Simulation summary

## α-germanium, Pd_Ge defect
HSE06 results
remark: an unsure finite-size correction; this method missed its lab check on levels
emission width at 300 K (hole capture at charge -1): 0.22 eV

## the aqueous cleavage of the Sn-O bond of Sn(OH)3-OSi(OH)3 (a cluster model of a silicate of Sn) by H2O2 (keeping its O-O bond), 3 further explicit waters, etchant at 1 mol/L, a path on which the metal first binds the new group
ωB97M-V/C-PCM//B3LYP-D4 results
remark: this method missed its lab check; includes the metal's uptake of water; the metal may hold too few waters; forms with a further bridge, which can be much lower, were left out
Gibbs energy of the product complex relative to the separated reactants (25 °C): -1.3 kJ/mol

## the gas-phase ligand exchange Ti(N(CH3)2)4 + BH3 → TiH(N(CH3)2)3 + BH2N(CH3)2
transition-state theory with Eckart tunneling on PBE0-D3(BJ)//ωB97X-D3(BJ) results
remark: not checked against measurements; in ωB97M-V at 300 °C it's limited by collisions, so only an upper bound; overstated, as the saddle lies below the reactants
log10 of the rate constant in cm³ molecule⁻¹ s⁻¹ (100 °C, high-pressure limit): -9.2
log10 of the rate constant in cm³ molecule⁻¹ s⁻¹ (200 °C, high-pressure limit): -9.2
log10 of the rate constant in cm³ molecule⁻¹ s⁻¹ (300 °C, high-pressure limit): -9.1
log10 of the rate constant in cm³ molecule⁻¹ s⁻¹ (400 °C, high-pressure limit): -9.1

## adatom of silicon on the Al₃Sc(111) surface terminated by a mixed aluminum–scandium layer, 1.1 Si atoms/nm², most stable site
rev-vdW-DF2 results
largest displacement of a host atom: 0.47 Å
strain energy of the host lattice: 0.71 eV

## CO/Ni(111)
RPBE//rev-vdW-DF2 results
remark: the same calculation in rev-vdW-DF2 missed its lab check
adsorption energy (negative if bound): -1.48 eV
formation energy (against CH4(g), H2O(g) and H2(g)): 1.24 eV

## single Cu atom on free-standing ML 1H-MoS₂ with a pair of nearest-neighbour vacant S columns, where it lands
r2SCAN+rVV10 results
Bader charge of Cu: 0.13 e
Hirshfeld moment of Cu: 0.05 μB
net spin moment: 1 μB
shortest Cu-Mo distance: 2.56 Å

## the reaction SiCl2I* → SiClI* + Cl* on Si-terminated CoSi2(111)
harmonic transition-state theory on rev-vdW-DF2 results
remark: this method missed its lab check on barriers
log10 of the forward rate constant in s⁻¹ (200 °C): 9.4
log10 of the forward rate constant in s⁻¹ (300 °C): 9.9
log10 of the forward rate constant in s⁻¹ (400 °C): 10.4
log10 of the backward rate constant in s⁻¹ (300 °C, per site at unit coverages): 10.2

## dissociative electron attachment to gas-phase MgCl(OH) yielding Mg(OH)⁻ + Cl
r2SCAN-D4//ωB97X-D3(BJ) results
remark: not checked against measurements
thermochemical threshold energy at 0 K: 3.73 eV

## non-crystalline TiO₂ with 4.1 surface OH groups per square nanometer, tetrakis(dimethylamido)titanium adsorbed on a full inhibitor layer of butanethiol (bound by BuSH + OH* → C4H9S* + H2O; 2.7 per nm²), less one molecule per cell,, 1.46 nm² cell
transition-state theory on rev-vdW-DF2//r2SCAN+rVV10 results
remark: not checked against measurements; one patch of a glass that a learned potential made; with estimated vibrations
Arrhenius activation energy of molecular desorption (250 °C): 1.29 eV
log10 of the rate constant of molecular desorption in s⁻¹ (150 °C): 5.3
log10 of the rate constant of molecular desorption in s⁻¹ (250 °C): 8.2
log10 of the rate constant of molecular desorption in s⁻¹ (350 °C): 10.2

## bare (110) face of tungsten, (cyclopentadienyl)tris(dimethylamido)hafnium adsorbed on a full inhibitor layer of pyridine (bound by pyridine → C5H4N* + ½ H2; 4.7 per nm²), 1.48 nm² cell
optB88-vdW//r2SCAN+rVV10 results
remark: not checked against measurements
molecular adsorption energy (negative if bound): -0.87 eV

## In-Ga-O in the amorphous phase (In:Ga at. ratio 3:1), O atom (bonded to 3 In and 1 Ga at 1.88 to 2.20 Å), defect-free, quenched sample 3
r2SCAN results
remark: such values missed their lab check; a learned potential made the glass
quadrupole coupling C_Q of ¹⁷O: 2.94 MHz
field-gradient asymmetry η: 0.79

## In₄AsP₃ [No. 215], Wᵢ defect, an ordered alloy
HSE06 results
remark: a lower state may be missing; a further charge may be stable; this method missed its lab check
lowest stable charge: 0.00 e

## cobalt monoaluminide [No. 221], free-standing 1.87 nm thick (111) film, 23 atomic layers, both faces Al-terminated
r2SCAN on rescaled PBEsol geometries results
remark: not checked against measurements
excess energy over the bulk crystal (0 K, surplus atoms referred to Al metal): 0.153 eV/atom
excess energy per nominal surface area (0 K, surplus atoms referred to Al metal): 2.05 J/m²

## tetragonal (P42/nmc) Hf₀.₅Zr₀.₅O₂ co-doped with Y on 3.12% and Gd on 3.12% of the cation sites, with compensating vacancies on 1.56% of the O sites, stress-free, one quasi-random Hf15Zr15YGdO63 cell
HSE06 on r2SCAN+rVV10 geometries results
remark: not checked against measurements; 4f levels left out
calculated band gap (counting any defect levels): 5.80 eV

## amorphous InGaZnO₄, In atom (bonded to 5 O; to 6 O without the defect; 2.51 Å from the defect) at an O vacancy holding two H (charge 0; as two H on metals; the missing O was bonded to 2 In, 1 Ga and 1 Zn; nearest metals Ga at 2.1 Å, In at 2.2 Å, Zn at 2.3 Å, In at 2.5 Å and Zn at 3.2 Å)
r2SCAN results
remark: such values missed their lab check, which had only other elements; a learned potential made the glass; the sign means little, as η is near 1
quadrupole coupling C_Q of ¹¹⁵In: 292 MHz
field-gradient asymmetry η: 0.98

## diamond cubic Si [Fd-3m], Al on Si's site next to Pt on Si's site, charge 0, spin 1/2, about C1 symmetry, nucleus: Si with 4 Si at 2.35 to 2.36 Å, 3.78 Å from the atom with the most spin
HSE06 results
net spin on the atom (in its Voronoi cell): 0.025 electrons
net s spin on the atom (in its PAW sphere): 0.002 electrons
net p spin on the atom (in its PAW sphere): 0.010 electrons
net d spin on the atom (in its PAW sphere): 0.001 electrons

## a-InGaZnO (In:Ga:Zn = 5:1:6), H atom (neighbours In at 1.85 Å (which has 4 O), Zn at 1.87 Å (4 O); nearest O at 2.67 and 2.73 Å) at an O vacancy holding one H (charge -1; as H on metal; the missing O was bonded to 1 In, 1 Ga and 2 Zn; nearest metals Zn at 2.0 Å, In at 2.1 Å, Zn at 2.3 Å, Ga at 2.4 Å and Zn at 2.9 Å)
LAK on r2SCAN geometries results
remark: such values missed their lab check, which had only other elements; a learned potential made the glass; it may ionize in a larger cell; metals trap two of the electrons, and in HSE06 such forms are almost never as stable as charge +1
quadrupole coupling C_Q of ²H: 0.038 MHz
field-gradient asymmetry η: 0.70

## two-atom system of uncharged Kr and Sr in free space, lowest electronic state found, relative to the separate atoms
scalar-relativistic PBE0 results
remark: not checked against measurements
interaction energy (1.3 Å apart): 69.35 eV
interaction energy (1.4 Å apart): 49.55 eV
interaction energy (1.5 Å apart): 35.50 eV
interaction energy (1.6 Å apart): 25.57 eV
interaction energy (1.8 Å apart): 13.32 eV
interaction energy (2 Å apart): 6.924 eV

## single N-for-O substitution in an amorphous oxide with cation composition In:Ga:Zn = 1:1:2, at an O site originally bonded to Zn at 1.94 Å, Zn at 2.00 Å, In at 2.12 Å, Ga at 2.14 Å
r2SCAN results
remark: a learned potential made the glass; not checked against measurements, and a related check on crystals missed; one site in one model
transition level above valence band (+1/-1): 0.35 eV

## hafnium zirconate [No. 7], Ta_Hf defect, an ordered alloy, in its lowest form at each charge
HSE06 results
remark: not checked against measurements
relaxation volume (charge 0): -1.7 Å³

## fluorinated (001) surface of monoclinic HfO₂ with a bridging F coverage of 7.6 nm⁻², surface Hf atom (bonded to 4 O and 2 F, and to F of the adsorbate; 0.9 Å below the adsorbate-free surface's top heavy atom) beside reacted HF (split into F (on Hf) and H (on O)), coverage 0.95 per nm²
HSE06 ΔSCF on r2SCAN+rVV10 geometries results
remark: its lab check passed, but had no case like this; one of several forms of this termination; the surface is metastable, as it has a lower form; other products may be lower; less sure for a transition metal in a compound
core-level Hf 4f7/2 binding-energy shift (relative to the substrate's own line): 0.53 eV

## gaseous GeMeBr2⁻, singlet, anion of: dibromo(methyl)germanium
ωB97X-D3(BJ) results
Hirshfeld charge on the Ge atom: 0.00 e
Hirshfeld charge on the methyl ligand: -0.24 e
Hirshfeld charge on each Br atom: -0.38 e

## fragmentation of surface-bound Al(CH₃CH(CH₂)CH₃)I2 into AlI₂ and CH₃CH(CH₂)CH₃ adsorbates on the aluminum-terminated (110) facet of Al₃Ti
harmonic transition-state theory on r2SCAN+rVV10//rev-vdW-DF2 results
remark: the same calculation in rev-vdW-DF2 missed its lab check on barriers; an adsorbate has partly split
log10 of the forward rate constant in s⁻¹ (200 °C): 8.3
log10 of the forward rate constant in s⁻¹ (300 °C): 9.0
log10 of the forward rate constant in s⁻¹ (400 °C): 9.5

## c-diindium trioxide, Mnᵢ defect
r2SCAN results
remark: this charge state isn't settled
distance from the Mn atom to its nearest neighbour, O (charge +4): 1.89 Å
distance from the Mn atom to its nearest neighbour, O (charge +3): 1.93 Å
distance from the Mn atom to its nearest neighbour, O (charge +2): 2.11 Å

## the reaction Mo(CH2CHCH2)Cp(CO)2* → Mo(cyclo[CCHCHCHCH])(CH2CHCH2)(CO)2* + H* on Mo(110) precovered with 4.6 H per nm², 1.75 nm² cell
RPBE//rev-vdW-DF2 results
remark: the barrier may be far too high, as the path may not begin at the reactant's lowest pose
energy of the transition state relative to the gas-phase reactant: -0.76 eV
energy of the transition state less that on the clean surface, both relative to the gas: 0.29 eV

## monoclinic (P21/c) HfO2 with Ti on 12.5% of the cation sites, clamped to the polar phase's (111) plane at +2% biaxial strain, in its own lowest orientation, one quasi-random Hf28Ti4O64 cell
r2SCAN+rVV10 results
mean Bader charge of Ti: 2.35 e
mean Bader charge of Hf: 2.72 e
mean Bader charge of O: -1.34 e

## Zn and Si co-doped wurtzite AlN (8.33% and 8.33% of cation sites, respectively), stress-free, one quasi-random Al40Zn4Si4N48 cell, single domain
HSE06 results
remark: not checked against measurements
elastic constant C11: 395 GPa
elastic constant C12: 139 GPa
elastic constant C13: 109 GPa
elastic constant C33: 376 GPa
elastic constant C44: 117 GPa

## H-covered 4H-SiC(0001) with bilayer steps, reaction H(g) + H* → H2(g) (abstraction by a radical) at a surface C atom at a step's edge, 2.62 nm² cell
ωB97M-V//r2SCAN+rVV10 results
remark: r2SCAN+rVV10 missed its lab check on barriers
activation barrier (from the adsorbed state): 0.38 eV
transition-state energy (relative to the separated reactants): 0.42 eV
reverse barrier (from the adsorbed products): 0.52 eV
overall barrier (largest rise from any state to a later one, desorption included): 0.42 eV

## substitutional P at the Ir site 0.8 Å below the Si-terminated IrSi(011) surface, axes b < a < c, P relaxes off the site
RPBE on rescaled rev-vdW-DF2 geometries results
remark: the same calculation in rev-vdW-DF2 missed its lab check on pure metals; metastable, as the impurity lies lower away from the site; reference state: a whole plane shifted sideways, so it may depend on the slab's size
segregation energy (from the like site 3.5 Å deep, negative if this site is favored): -0.70 eV

## the gas-phase dissociative ionization e⁻ + SbO2 → SbO⁺ + O + 2 e⁻
PBE0-D3(BJ)//ωB97X-D3(BJ) results
remark: not checked against measurements
thermochemical threshold energy at 0 K: 11.23 eV

## gas-phase reaction BMe3(PMe3) → BMe3 + PMe3
PBE0-D3(BJ) results
remark: this method missed its lab check
bond dissociation enthalpy at 298 K: 84.4 kJ/mol
reaction entropy at 298 K and 1 bar: 187 J/(mol K)

## gaseous BCl(OtBu), name: (tert-butoxo)chloroboron
ωB97M-V//ωB97X-D3(BJ) results
remark: not checked against measurements
vertical ionization energy: 7.75 eV
adiabatic ionization energy: 5.93 eV
vertical electron affinity: 0.35 eV
adiabatic electron affinity (the anion is in loosely held pieces): 1.41 eV
anion vertical detachment energy (the anion is in loosely held pieces): 4.44 eV